DFT results

With transition-state theory on rev-vdW-DF2//r²SCAN+rVV10, we obtain for the reaction O-H* + Hf(MeCp)2Me(OMe) → O-Hf(MeCp)2Me* + MeOH (Hf(MeCp)2Me(OMe) = methoxo(methyl)bis(methylcyclopentadienyl)hafnium) at a full inhibitor layer of butylphosphonic acid (bound by BuPO3H2 + OH* → PC4H10O3* + H2O; 3.4 per nm²), less one molecule per cell, on amorphous SiO2 with 4.1 OH per nm² (1.45 nm² cell, gas at 10 Pa) (remark: not checked against measurements; a spectator ligand has slipped on or left its metal; from a constrained structure, not a true saddle; one patch of a glass that a learned potential made; the separated products may be too high; the slab has a lower form; with estimated vibrations) a log10 of the net rate per site in s⁻¹, ignoring competing reactions (150 °C) of -15.4, a log10 of the net rate per site in s⁻¹, ignoring competing reactions (250 °C) of -13.4 and a log10 of the net rate per site in s⁻¹, ignoring competing reactions (350 °C) of -12.0.